Computed values

Formula & Symmetry & System & Functional & Remark & Result \\
\hline
M-phase (P21/c) HfO2 (100) film with 6 layers of metal ions and vacuum on both sides & - & with 1 NH3 taken up on each face per 27 Å² cell & one-shot HSE06 on r²SCAN+rVV10 orbitals and geometries & not checked against measurements; sensitive to the arrangement of H & shift in bulk-based ionization potential from the bare-slab value (averaged over both surfaces) -2.08 eV \\
Si & Fd-3m & interstitial C at the Lomer edge dislocation, Burgers vector 1/2⟨110⟩, line along ⟨110⟩, glide plane (001), core structure: 5/7 ring, one defect per 15.4 Å of line & HSE06 on r²SCAN geometries & the same calculation in r2SCAN missed its lab check; the crystal between the cell's cores is strongly sheared & dislocation binding energy of the defect with charge 0, positive if attractive 1.79 eV \\
CH3NH* dissociation into CH3* and NH* on Mo(111) & - & - & rev-vdW-DF2 & not checked against measurements & ΔE of reaction with adsorbates at infinite separation -0.58 eV \\
Zr impurity replacing Hf at the 180° DW on (100) in the polar o-phase (Pca2_1) of HfO2 & - & with the tetragonal pattern reversed and the polar layers in register, charge 0, defect at (0, 0, 0) of the non-polar parent's cell, one defect per 51 Å² of wall, wall moving with oxygen crossing the cation plane & r²SCAN on r²SCAN+rVV10 geometries & not checked against measurements & activation energy of the single wall step that crosses the defect, taken in the easier direction 0.078 eV; activation energy for the domain wall to step through the defect (harder direction) 0.103 eV; highest overall energy barrier for domain-wall motion past the defect in the easier direction 0.126 eV; overall DW propagation barrier across the defect site (harder direction) 0.131 eV; activation energy for motion of an equal area of pristine domain wall 0.090 eV \\
amorphous Ru80B20 & - & melt-quenched & r²SCAN on PBEsol geometries & a learned potential made the glass & DOS at EF 0.83 states/(eV atom) \\
zinc blende AlN doped with 25% Lu on the cation sites & - & stress-free, one quasi-random Al36Lu12N48 cell & r2SCAN & not checked against measurements & relative energy with respect to the wurtzite phase 105.0 meV per formula unit \\
GaN (P63mc) with Se on 2.08% of the N sites (9.2×10²⁰ cm⁻³) & - & periodic array of neutral dopants, at the undoped r2SCAN lattice, no spin-orbit coupling & TASK on r²SCAN geometries & not checked against measurements & height of the Fermi level above the conduction band bottom 1.138 eV \\
amorphous Si3N4 with 4.3 NH2 and 4.3 NH per nm² & - & HfI4 adsorbed on a full inhibitor layer of acetylacetone (enol) (bound by Hacac + NH2* → C5H7O2* + NH3; 3.4 per nm²), less one molecule per cell,, 1.16 nm² cell, gas at 10 Pa & transition-state theory on optB88-vdW//r²SCAN+rVV10 & not checked against measurements; one patch of a glass that a learned potential made; the slab has a lower form; with estimated vibrations & log10(equilibrium coverage) of the molecularly adsorbed species at 250 °C, as a fraction of sites and with reactions neglected 0.0 \\
Pd2Ta & No. 71 & r2SCAN structure, axes a < b < c & HSE06 + Boltzmann transport with a constant mean free path & the same calculation in r2SCAN missed its lab check; the mean Hall coefficient's sign depends on the scattering that is assumed; so anisotropic that a polycrystal's value can lie far from the mean & ordinary low-field Hall coefficient RH for B ∥ a at 295 K (negative for electrons) -0.387 ×10⁻¹⁰ m³/C; ordinary RH (B ∥ b, B → 0, 295 K) -2.03 ×10⁻¹⁰ m³/C; weak-field ordinary Hall constant at 295 K for a c-axis field (positive if hole-like) 0.398 ×10⁻¹⁰ m³/C; low-field ordinary Hall constant at 295 K, averaged over field directions (positive if hole-like) -0.673 ×10⁻¹⁰ m³/C \\
gas-phase reaction Pt(guan)2 → Pt(guan) + guan & - & guan: N,N'-diisopropyl-2-dimethylamidoguanidinato & a collision-limit estimate on ωB97M-V//PBE0-D3(BJ) & not checked against measurements & log10 of the upper limit to the high-pressure-limit rate constant (s⁻¹) at 200 °C -27.5; log10 of the upper limit to the high-pressure-limit rate constant (s⁻¹) at 300 °C -18.8; log10 of the upper limit to the high-pressure-limit rate constant (s⁻¹) at 400 °C -12.7 \\
amorphous SiO2 surface carrying 4.1 × 10¹⁴ OH/cm² & - & band of the symmetric Si-Cl stretch of Cl bonded to Si (mixed with the skeletal bend at SiH bonded to two Cl and O; one mode per cell) at the reacting site after the step O-H* + SiHCl3 → O-SiHCl2* + HCl, 1.5 nm² cell & PBEsol & such values missed their lab check in r2SCAN+rVV10; one small patch, and a learned potential made the glass; the product may have lower forms; less sure, as it couples to atoms that were held & harmonic wavenumber 491 cm-1 \\
a-InGaZnO4 cooled at a rate of 3 × 10¹² K/s & - & In atom (bonded to 5 O; 3.65 Å from the defect) at an O vacancy (charge 0; the missing O was bonded to 1 Ga and 2 Zn; nearest metals Zn at 1.5 Å, Ga at 1.7 Å, Zn at 1.9 Å, Zn at 3.2 Å and Zn at 3.5 Å) & HSE06 on r²SCAN geometries & such values missed their lab check, which had only other elements; a learned potential made the glass & ¹¹⁵In NMR quadrupolar coupling parameter C_Q 254 MHz \\
AlN(10-10), with one NH2 on each top Al and one H on each top N & - & band of the symmetric N-H stretch of NH2 bonded to Al and Hf (one mode per cell) at the reacting site after the step N-H* + HfCl4 → N-HfCl3* + HCl, 0.9 nm² cell & r²SCAN+rVV10 & the product may have lower forms & mean length of the bonds involved in the stretch 1.021 Å \\
CCOH on Ru(0001) & - & - & r²SCAN+rVV10//rev-vdW-DF2 & the same calculation in rev-vdW-DF2 missed its lab check & formation energy taking CH4(g), H2O(g) and H2(g) as reference states 2.69 eV \\
bare W(110) & - & (2,4-dimethylpentadienyl)(ethylcyclopentadienyl)ruthenium adsorbed, 1.13 nm² cell & transition-state theory on r²SCAN+rVV10 & crowded by its periodic images; the adsorbed molecule has a nearly broken bond & Arrhenius E_des for intact molecular desorption at 250 °C 4.61 eV; log10 of the pre-exponential for desorption of the adsorbed molecule without reaction, in s⁻¹, at 250 °C 20.0; decadic logarithm of the molecular desorption rate constant in s⁻¹ at 150 °C -34.9; decadic logarithm of the molecular desorption rate constant in s⁻¹ at 250 °C -24.3; decadic logarithm of the molecular desorption rate constant in s⁻¹ at 350 °C -17.2; decadic logarithm of the molecular desorption rate constant in s⁻¹ at 450 °C -12.1 \\
rutile-phase TiO2 with 1 substitutional Si on the Ti sublattice per 8-formula-unit supercell & - & (101) film clamped to the lattice of MoO2, space group P1, the ideal rutile cell's axes & PBEsol & the same calculation in r2SCAN+rVV10 missed its lab check; the cell is polar, so this may be a frozen ferroelectric's response; r2SCAN+rVV10 missed a lab check of how strain shifts anatase's soft mode; undoped rutile TiO2 comes out much too soft & frequency of the soft mode polarized along a 89 cm-1; soft phonon frequency for polarization along b 59 cm-1; c-axis soft-mode frequency 113 cm-1; proportion of the ionic dielectric response along a arising from the soft phonon 0.15; fractional soft-mode contribution to ε_ion along b 0.27; soft-mode fraction of the ionic dielectric constant along c 0.16 \\
a-SiC:H with 42 at.% H (modeled as Si40C44H60) & - & one He atom, at one cell's bottleneck, in a ring of 12 Si and 12 C atoms, centred 1.6 Å from the nearest atom of the undisturbed glass, closest contact He to H 1.82 Å, at the transition state & r²SCAN+rVV10 & the glass is a bond-switching model & q_Bader(He) -0.04 e; max. atomic displ. (host atoms) 0.25 Å; distortion energy of the glass matrix 0.12 eV \\
OH⁻-induced splitting of the Si–Si linkage in SiH(SiH3)2-SiH3 (a molecular model of silicon) in water with N(CH3)4⁺ present & - & 3 further explicit waters, etchant at 1 mol/L, its parts already together, associative path & LC-ωPBE-D3(BJ)/SMD//B3LYP-D4 & this method missed its lab check; the change with temperature is unreliable & decadic logarithm of the Eyring–Polanyi rate per bond in s⁻¹ at 80 °C with the pre-formed etchant complex at 1 mol dm⁻³ 0.6 \\
dissociative ionization of gaseous (CF3)2CHOH by electron impact to give CF3CHOH + CF3⁺ + 2 e⁻ & - & parent molecule: hexafluoroisopropanol & CCSD(T)//ωB97X-D3(BJ) & - & thermochemical onset at 0 K 12.92 eV \\
cubic diamond (carbon) & - & point defect Al(C), net spin 1 μB at charge 0 and 0 μB at charge -1 & HISS & - & configuration coordinate displacement ΔQ for the 0/-1 transition 0.41 amu^½ Å; peak atomic displacement for the 0/-1 charge-state pair 0.06 Å \\
C vacancy (V_C) near the interface of SiO2 with the polar basal faces of 4H-SiC & - & 1.3 Å into the 4H-SiC from interface 1, the Si face, (0001), of 4H-SiC against SiO2, at a site bonded to 4 Si & HSE06 & one site in one model; shallow levels aren't counted; the defect moves or rebonds away from this site; includes a wider rearrangement of the stack & favoured charge state with the Fermi energy at the 4H-SiC VBM 2 e; stable charge state for EF at the 4H-SiC conduction band minimum -2 e \\
amorphous In-Zn-O with In:Zn = 1:1 & - & Zn atom (bonded to 4 O; to 5 O without the defect; 3.51 Å from the defect) at an O vacancy holding two H (charge +2; as one H on metal and a hydroxyl; the missing O was bonded to 4 In; nearest metals In at 1.9 Å, In at 2.2 Å, In at 2.3 Å, In at 2.3 Å and Zn at 3.5 Å) & r2SCAN & such values missed their lab check; a learned potential made the glass & zinc-67 quadrupolar coupling C_Q 18.9 MHz; quadrupolar asymmetry parameter ηQ 0.81 \\
bare Cu(111) surface & - & reaction [C4H9S]* + MoCl5 → Cl* + [C4H9S]MoCl4 at a full inhibitor layer of butanethiol (bound by BuSH → C4H9S* + ½ H2; 6.1 per nm²), less one molecule per cell,, 1.48 nm² cell & rev-vdW-DF2//r²SCAN+rVV10 & not checked against measurements; the top may be a constrained point on the way into the layer & transition-state level, with the zero of energy at the separated reactants -0.79 eV \\
alpha-aluminum oxide & - & point defect Zr(Al) & HSE06 & - & nearest-neighbour Zr–O distance, charge state +1 1.96 Å; magnitude of the Zr displacement from its lattice site for defect charge +1 0.15 Å; nearest-neighbour Zr–O distance, charge state 0 1.98 Å; magnitude of the Zr displacement from its lattice site for defect charge 0 0.16 Å; nearest-neighbour Zr–O distance, charge state -1 2.09 Å; magnitude of the Zr displacement from its lattice site for defect charge -1 0.15 Å \\